Calculated properties

When a C atom (in C8H12Pt; bonded to 3 C) of reacted Pt(MeCp)Me3 (split into C8H12Pt (on Al and Ru), CH3 (on Al and Ru) and H (on Ru)) on clean (110) surface of RuAl (adsorbate coverage of 1.00 per nm²) is calculated with r2SCAN on r2SCAN+rVV10 geometries (remark: other products may be lower), the ground-state q_Bader(C) is -0.04 e, the Bader charge of C with the core hole (hole charge included) is -1.23 e and the gain in QTAIM electron population of the adsorbate due to the core hole (exaggerates the charge transfer) is 0.83.
We ran ωB97X-D3(BJ) on gaseous CH2⁻ (doublet, anion of: methylene) and found that its harmonic wave number ν̃ of vibration 1 of 3 in order of increasing energy is 1308 cm^-1, its harmonic wave number ν̃ of vibration 2 of 3 in order of increasing energy is 2770 cm^-1 and its harmonic wave number ν̃ of vibration 3 of 3 in order of increasing energy is 2829 cm^-1.
We ran scalar-relativistic MP2 on a single gas-phase pair of neutral P and Co atoms (pair energy minus the sum of the isolated-atom energies, lowest state found) (remark: not checked against measurements) and found that its pair potential V(r) at r = 0.2 Å is 7737.5 eV, its pair potential V(r) at r = 0.25 Å is 4903.8 eV, its pair potential V(r) at r = 0.3 Å is 3200.0 eV, its pair potential V(r) at r = 0.35 Å is 2172.0 eV, its pair potential V(r) at r = 0.4 Å is 1514.2 eV and its pair potential V(r) at r = 0.45 Å is 1084.2 eV.
When an In atom (bonded to 5 O; 3.29 Å from the defect) at an O vacancy holding one H (charge +1; as H on metal; the missing O was bonded to 2 In and 1 Ga; nearest metals In at 2.0 Å, In at 2.2 Å, Ga at 2.9 Å, In at 3.3 Å and In at 3.9 Å) in a-InGaZnO (In:Ga:Zn = 4:1:1) is calculated with r²SCAN (remark: such values missed their lab check, which had only other elements; a learned potential made the glass; includes a lasting rearrangement of the glass), the ¹¹⁵In C_Q is 119 MHz and the ηQ is 0.80.
We ran r2SCAN+rVV10 on Hf0.5Zr0.5O2 with the monoclinic P21/c structure, Y acceptors on 6.25% of the cation sublattice, O-site vacancies (1.56%) providing charge compensation (lattice-matched to the polar phase's (001) plane under -2% biaxial strain, own minimum-energy orientation, cation disorder from a single Hf15Zr15Y2O63 SQS) and found that its effective CN of O is 3.4 and its average bond distance of O to its bonded neighbors is 2.117 angstrom.
We ran transition-state theory on optB88-vdW//r2SCAN+rVV10 on bis(ethylbenzene)molybdenum adsorbed on a full inhibitor layer of bis(dimethylamino)dimethylsilane (bound by SiMe2(NMe2)2 + H* → SiC4H12N* + C2H7N; 2.1 per nm²) on amorphous SiO2 with 4.1 OH per nm² (1.45 nm² cell) (remark: not checked against measurements; one patch of a glass that a learned potential made; the slab has a lower form; with estimated vibrations) and found that its molecular desorption activation energy from the local Arrhenius slope at 250 °C is 0.95 eV, its 150 °C rate constant for desorption as the intact molecule, as log10(k/s⁻¹) is 7.1, its 250 °C rate constant for desorption as the intact molecule, as log10(k/s⁻¹) is 9.3 and its 350 °C rate constant for desorption as the intact molecule, as log10(k/s⁻¹) is 10.8.
When the etch step (*Si)2(*SiF)SiF → the surface without it + SiF2(g) (SiF2 leaving, with its neighbour's F) on Si(100)-(2×1):F with one F on each dimer atom (1.18 nm^2 surface supercell) is calculated with rev-vdW-DF2//r2SCAN+rVV10 (remark: r2SCAN+rVV10 missed its lab check on barriers; for the first to leave a perfect terrace; other bonds change too; the products lie above the transition state; the saddle covers only part of the step), the max_(i<j) (Ej − Ei) along the reaction path, including desorption is 4.13 eV.
We ran HSE06 ΔSCF on an N atom (bonded to 1 H at 1.02 Å and 3 Ga at 1.92 to 1.94 Å; 0.9 Å into the GaN from the interface at the N face (000-1) of GaN) in a stack of GaN capped with Si3N4 on its polar surfaces (remark: atoms' shifts narrowly missed their lab check; one small model of the interface) and found that its N 1s BE shift (reference: mean peak position inside the GaN) is 0.83 eV.
When the oxygen monovacancy (V_O) in baddeleyite-type hafnium oxide (single-mode RTA, 300 K, oxygen site of coordination number 4, charge state +2, defects at 1E20/cm3, phonon scattering by carriers ignored) is calculated with PBEsol (partly with r2SCAN force constants) + T-matrix and Boltzmann transport (remark: the same calculation in r2SCAN missed its lab check on dopants that give free carriers; the defect's scattering is probably a little low; the host's anharmonic force constants fit less well than usual; a lower structure may have been missed; this charge state may not be the stable one), the phonon frequency f_50 at 50% of the accumulated κph is 2.0 THz and the MFP below which phonons contribute 50% of the lattice thermal conductivity is 38 nm.
When N_i migration in diamond (carbon) (path: the lowest for long-range travel, charge 0) is calculated with GGA-PBEsol (remark: the same calculation in r2SCAN missed its lab check), the ΔVm (> 0 if the migration barrier rises under compression) is 0.0 Å³, the dE_m/dε for in-plane biaxial strain, (001) plane (ε > 0 in tension, min. over orientations) is -100 meV/%, the biaxial strain sensitivity of the activation energy for migration, (001) plane, tension positive, signed maximum over orientations is 153 meV/%, the (∂Em/∂ε)_min over orientations, uniaxial stress along [110], tension positive is -181 meV/% and the upper limit over orientations of the slope of hopping barrier versus tensile strain, uniaxial loading along [110] is 178 meV/%.
We ran r2SCAN+rVV10 on Sc-doped wurtzite GaN (50% of cations replaced), dopants in full columns along [0001] (stress-free Ga24Sc24N48 supercell, coherent polarization reversal via the layered hexagonal structure) and found that its transition-state volume per cation is 24.17 Å³, its lattice parameter ratio c/a of the transition-state structure is 1.281 and its computed VBM–CBM gap (at the transition state) is 1.75 eV.
When gaseous WF5(OtBu) (name: (tert-butoxo)pentafluorotungsten) is calculated with binary-encounter-Bethe (BEB) theory on Hartree-Fock orbitals with an ωB97M-V threshold (remark: not checked against measurements; Hartree-Fock's electronic state may differ from DFT's), the k_ion (Maxwellian electrons, kBT = 2 eV) is 8.8e-17 m³/s, the k_ion (Maxwellian electrons, kBT = 3 eV) is 1.1e-15 m³/s, the k_ion (Maxwellian electrons, kBT = 5 eV) is 1.1e-14 m³/s and the k_ion (Maxwellian electrons, kBT = 10 eV) is 8.3e-14 m³/s.
When the elementary step CHCHCHCCCHO* + O* → CHCHCHCCCO* + OH* on Ru(10-11) is calculated with rev-vdW-DF2, the d(C–H) at the transition state for the bond being cleaved is 1.49 angstrom, the TS H···O distance (bond formation) is 1.21 angstrom, the magnitude of the imaginary vibrational wavenumber at the saddle point, slab kept rigid is 1558 cm^-1, the total net Bader charge of the adsorbed species in the TS geometry is -1.96 e and the zero-point energy correction to the forward activation energy is -0.18 eV.
When a Ga atom (bonded to 4 O at 1.77 to 2.00 Å) in low-density a-InGaZnO4 (ρ = 4.75 g/cm³) (melt-quench model no. 3, without defects) is calculated with r2SCAN with semicore states (remark: such values missed their lab check; a learned potential made the glass), the NQCC C_Q for Ga-71 is 30.3 MHz.
We ran transition-state theory on r2SCAN+rVV10 on the reaction Hf(OiPr)4 → Hf(OiPr)3* + OiPr* (Hf(OiPr)4 = tetraisopropoxohafnium) at a full inhibitor layer of acetic acid (bound by AcOH → C2H3O2* + ½ H2; 7.4 per nm²) on bare W(110) slab (1.48 nm² supercell, gas pressure 10 Pa) (remark: not checked against measurements; from a constrained structure, not a true saddle; the final products' energy is unknown; with estimated vibrations) and found that its log10 of the net rate per site in s⁻¹ at 150 °C, ignoring competing reactions is -101.5, its log10 of the net rate per site in s⁻¹ at 250 °C, ignoring competing reactions is -83.2 and its log10 of the net rate per site in s⁻¹ at 350 °C, ignoring competing reactions is -70.8.
When La2RhIn8 (P4/mmm) (r²SCAN geometry) is calculated with PBEsol + Boltzmann transport with a constant relaxation time (remark: the same calculation in r2SCAN missed its lab check on Hall coefficients for a constant mean free path; so anisotropic that a polycrystal's value can lie far from the mean), the initial slope dρ_H/dB of the ordinary Hall resistivity for B ∥ a at 295 K (negative if electron-like) is -1.99 ×10⁻¹⁰ m³/C, the low-field ordinary RH (295 K, H ∥ c) is -4.70 ×10⁻¹⁰ m³/C and the 295 K ordinary Hall coeff. (low field, avg. over directions, − for electrons, + for holes) is -2.89 ×10⁻¹⁰ m³/C.
We ran binary-encounter-Bethe (BEB) theory on Hartree-Fock orbitals with an ωB97M-V threshold on gaseous AlMe3(NMe3) (name: trimethyl(trimethylamine)aluminium) (remark: not checked against measurements) and found that its k_ion (Maxwellian electrons, kBT = 2 eV) is 6.9e-16 m³/s, its k_ion (Maxwellian electrons, kBT = 3 eV) is 5e-15 m³/s, its k_ion (Maxwellian electrons, kBT = 5 eV) is 3.1e-14 m³/s and its k_ion (Maxwellian electrons, kBT = 10 eV) is 1.6e-13 m³/s.
When Cl atom transfer from adsorbed TiCl4 to the Si-terminated C54-TiSi2(111) surface, leaving TiCl3* is calculated with r2SCAN+rVV10//rev-vdW-DF2 (remark: this method puts whole depositions too far uphill), the ΔE_rxn (species adsorbed separately) is -0.07 eV.
We ran HSE06 on r2SCAN geometries on a Zn atom (neighbours O at 1.96, 1.97 and 2.01 Å; H at 1.75 Å; nearest metal Zn at 2.74 Å; 1.75 Å from the defect) at an O vacancy holding one H (charge +1; as H on metal; the missing O was bonded to 1 In and 3 Zn; nearest metals Zn at 1.9 Å, Zn at 2.0 Å, Zn at 2.2 Å, In at 2.4 Å and Zn at 3.0 Å) in amorphous indium-zinc oxide (1:1 In:Zn) (remark: such values missed their lab check; a learned potential made the glass) and found that its QCC C_Q for Zn-67 is 25.3 MHz and its ηQ is 0.64.
We ran GGA-PBEsol on monoclinic P21/c ZrO2 (epitaxially strained to the (001) plane of the polar phase at -1% biaxial strain, in its own lowest-energy orientation) (remark: not checked against measurements) and found that its ΔE relative to the polar Pca2_1 film is -44.3 meV per formula unit.
We ran r2SCAN molecular dynamics on a recoiling Al atom in Al2O3 (corundum structure, bonded to 6 O, 190-atom cell at 0 K, kicked about 3° off the line of one of its bonds, towards that neighbour, 3° from pointing at a bonded neighbour, 115° from the c axis, on a line that passes 0.1 Å from the O atom 1.9 Å ahead) (remark: this method missed its lab check in oxides; from the kinematics of one head-on collision with a free atom) and found that its threshold H ion energy for any lasting displacement damage is 269 eV, its threshold He ion energy for any lasting displacement damage is 83.1 eV, its threshold B ion energy for any lasting displacement damage is 45.8 eV, its threshold F ion energy for any lasting displacement damage is 38.6 eV, its threshold Ar ion energy for any lasting displacement damage is 38.9 eV and its threshold As ion energy for any lasting displacement damage is 48.0 eV.
When Cu replacing Hf in ordered Hf0.5Zr0.5O2 (Pc) (net magnetization 3 μB (q = +2), 4 μB (q = +1), metastable geometry for q = +1) is calculated with HSE (remark: the same atoms are lower as another defect; one charge is never the lowest (negative U)), the (+/2+) defect level above the top of the valence band is 0.94 eV and the (+/2+) defect level below the bottom of the conduction band is 4.68 eV.
When the band of the wag of NH2 bonded to Al and Mo (mixed with the twist of NH2 bonded to Al and Mo; one mode per cell) at the reacting site after the step N-H* + MoO2Cl2 → N-MoO2Cl* + HCl on NH2/H-terminated AlN(10-10) (one NH2 on each surface Al, one H on each surface N) (supercell cross-section 0.9 nm²) is calculated with GGA-PBEsol (remark: not checked against measurements; the product may have lower forms), the infrared intensity I⊥ (per cell, field perpendicular to the surface plane) is 5.3 km/mol.
We ran ωB97M-V//PBE0-D3(BJ) in PySCF on the gas-phase reaction TiCl2(OiPr)2 → TiCl2(OiPr) + OiPr (remark: not checked against measurements; unsure, as CCSD(T) disagrees) and found that its reaction enthalpy for bond cleavage at 298 K is 376.2 kJ/mol.